Calculated properties

| Formula | Symmetry | System | Functional | Remark | Result |
|---|---|---|---|---|---|
| amorphous InGaZnO_x (In/Ga/Zn molar ratio 2/1/2) | - | O atom (of those within 4 Å) whose 1s level changes most at interstitial H (charge -1) | HSE06 ΔSCF on r2SCAN geometries | not checked against measurements; a learned potential made the glass; without the cell's charged background, about 0.2 eV higher per unit of positive charge; some sites aren't minima in HSE06; some sites include a lasting rearrangement of the glass; most sites probably have a lower form | O 1s core-level shift (CLS) averaged over 28 sites and referenced to the mean O binding energy in the defect-free film -0.42 eV; Eb(O 1s, lowest of 28 sites) − Eb(O 1s, defect-free film mean) -0.88 eV; Eb(O 1s, highest of 28 sites) − Eb(O 1s, defect-free film mean) 0.89 eV; O 1s core-level binding energy shift relative to the O average in the defect-free film, averaged over the 3 sites bonded to 2 In and 2 Zn -0.44 eV; O 1s ⟨ΔEb⟩ over the 4 sites with bonds to 3 In (zero at the mean O binding energy of the film without defects) -0.69 eV; average O 1s chemical shift for oxygen bonded to 1 In, 1 Ga and 1 Zn (5 sites, relative to the mean oxygen binding energy in the defect-free film) -0.80 eV |
| h-boron nitride | P63/mmc | N_B-O_N, at the measured lattice, charge -1, atom: O with 2 B at 1.37 Å, part of the defect | PBEsol ΔSCF on r2SCAN geometries | such values missed their lab check | O 1s XPS chemical shift vs. O on the N site (q = +1) -4.92 eV |
| amorphous indium-zinc oxide (1:3 In:Zn) | - | O atom (neighbours Zn at 1.97 Å (which has 4 O), Zn at 2.00 Å (4 O), Zn at 2.03 Å (4 O), Zn at 2.15 Å (4 O); 2.53 Å from the defect) at an O vacancy (charge +2; the missing O was bonded to 4 Zn; nearest metals Zn at 2.2 Å, Zn at 2.4 Å, Zn at 2.5 Å, Zn at 2.8 Å and Zn at 3.5 Å) | HSE06 ΔSCF on r2SCAN geometries | not checked against measurements; a learned potential made the glass; without the cell's charged background, about 0.2 eV higher per unit of positive charge | XPS chemical shift ΔEb of the O 1s level relative to its mean in the defect-free film 0.63 eV |
| TiN(111)/orthorhombic Hf0.5Zr0.5O2/TiN(111) stack with 5.6 additional O atoms per nm² | - | O atom (bonded to 2 Ti at 2.22 to 2.26 Å, 2 Hf at 2.26 Å and 1 La at 2.44 Å; bonded to the added La; 1.6 Å into the orthorhombic Hf0.5Zr0.5O2 from the electrode's outer plane that the polarization points towards) at La on Ti's site (0.3 Å outside the electrode's outer plane that the polarization points towards) in a stack | LAK ΔSCF on r2SCAN geometries | atoms' shifts narrowly missed their lab check; one small model of the interface; the oxide has a head-to-head domain wall; the shift's zero is unsure by a few tenths of an eV | O 1s CLS referenced to the mean line 3 to 5.5 Å from the electrode in the orthorhombic Hf0.5Zr0.5O2 without the defect -0.73 eV |
| Ir(111) with a quarter monolayer of O adsorbed at fcc hollows in a (2×2) pattern | - | O atom (bonded to C and Ti) of intact adsorbed Ti(OMe)4, coverage 0.98 per nm² | PBEsol ΔSCF on r2SCAN+rVV10 geometries | not checked against measurements; a bond of the surface opens | core-level O 1s binding-energy shift (relative to O bonded to C and Ti in gaseous Ti(OMe)4, after adding the adsorbate-free surface's work function) 0.14 eV |
| amorphous In-Ga oxide (In:Ga = 1:1) | - | O atom (of a hydroxyl; neighbours Ga at 1.92 Å (which has 4 O), In at 2.17 Å (5 O); H at 0.974 Å; 0.97 Å from the defect) at interstitial H (charge -1; as a hydroxyl; nearest metals Ga at 2.4 Å, In at 2.7 Å, In at 2.8 Å, Ga at 3.0 Å and Ga at 3.1 Å) | HSE06 ΔSCF on r2SCAN geometries | a learned potential made the glass; it may ionize in a larger cell; metals trap two of the electrons, and in HSE06 such forms are almost never as stable as charge +1; without the cell's charged background, about 0.2 eV higher per unit of positive charge | XPS chemical shift ΔEb of the O 1s level relative to its mean in the defect-free film 1.65 eV |
| amorphous HfO2 on amorphous In3GaZn2O8 | - | O atom (bonded to 1 Zn at 1.99 Å and 3 In at 2.10 to 2.27 Å; 0.2 Å from the defect's centre; 4.1 Å into the amorphous In3GaZn2O8 from the interface) at an O vacancy (charge +2; 4.0 Å into the amorphous In3GaZn2O8 from the interface) in a stack | PBEsol ΔSCF on HSE06 geometries | atoms' shifts narrowly missed their lab check; one small model of the interface; atoms move off their sites; the defect has rebonded away from its first site | defect-induced shift in the O 1s binding energy of the same atom 1.40 eV; initial-state component of the O 1s CLS vs. the same atom in the defect-free cell 1.34 eV; final-state contribution to the O 1s core-level shift relative to the same atom without the defect 0.06 eV |
| amorphous SiO2 capacitor with Ru(0001) electrodes and 1.1 excess O atoms per nm² | - | added O atom (bonded to 4 Ru at 1.91 to 1.93 Å; 3.5 Å into the electrode from the electrode's outer plane) at interstitial O (3.5 Å into the electrode from the electrode's outer plane) in a stack | r2SCAN ΔSCF | atoms' shifts narrowly missed their lab check; one small model of the interface; the shift's zero is unsure by a few tenths of an eV; includes this model's interface dipole | O 1s CLS vs. the mean BE 3–5.5 Å from the metal in defect-free a-SiO2 -0.60 eV |
| amorphous InGaZnO_x (In/Ga/Zn molar ratio 2/3/1) | - | O atom (neighbours Ga at 1.84 Å (which has 4 O), Ga at 1.86 Å (4 O), In at 2.14 Å (5 O); 2.4 Å from the defect) at interstitial H (charge -1; as H on metal; nearest metals Ga at 1.9 Å, In at 1.9 Å, Ga at 3.0 Å, Ga at 3.2 Å and Ga at 3.3 Å) | r2SCAN ΔSCF | not checked against measurements; a learned potential made the glass; usually not the lowest form at this charge; without the cell's charged background, about 0.2 eV higher per unit of positive charge | XPS chemical shift ΔEb of the O 1s level relative to its mean in the defect-free film -0.32 eV |
| Ru(0001) with one fcc-bound H atom per top-layer Ru atom | - | O atom (in C8H21HfO4; bonded to C and Hf; O-C 1.41 Å, O-Hf 1.94 Å; one of 2 alike) of reacted Hf(OEt)4 (turned into C8H21HfO4 (with H from the slab, on Ru)), coverage 0.63 per nm² | RPBE ΔSCF on r2SCAN+rVV10 geometries | not checked against measurements; other products may be lower | core-level O 1s binding-energy shift (relative to O bonded to C and Hf in gaseous Hf(OEt)4, a mean over 4 such atoms, after adding the adsorbate-free surface's work function) -0.99 eV |
| a-HfO2/ML-WS2 | - | O atom (bonded to 2 Hf at 1.89 to 2.07 Å with an angle of 144°; 0.0 Å from the defect's centre; 2.0 Å into the amorphous HfO2 from the interface) at an O dangling bond (backed by one Hf) (charge -1; 2.0 Å into the amorphous HfO2 from the interface) in a stack | HSE06 ΔSCF on HSE06+D3(BJ) geometries | atoms' shifts narrowly missed their lab check; one small model of the interface | defect-induced shift in the O 1s binding energy of the same atom -1.55 eV |
| clean GaN(10-10) surface | - | O atom (in O4Ru; bonded to Ru, and to 2 Ga of the surface) of reacted RuO4 (split into O3Ru (on Ga and N) and O (on Ga)), coverage 1.01 per nm² | HSE06 ΔSCF on r2SCAN+rVV10 geometries | not checked against measurements; other products may be lower; less sure, as electrons probably drifted into a level that the hole pulls down | ΔBE(O 1s) vs. O bonded to Ru in RuO4(g) -4.80 eV |